Formula & Case & Method & Remark & Thermodynamically stable charge state across the entire band gap of Si [e] \\
\hline
an O vacancy with added Cl near the interface of HfO2/SiO2 on Si(001) & 0.1 Å into the amorphous SiO2 from interface 1, the upper (001) face of Si against SiO2 & r2SCAN & one site in one model; shallow levels aren't counted; the passivant doesn't stay bonded at the defect; its depth differs with its charge & -1 \\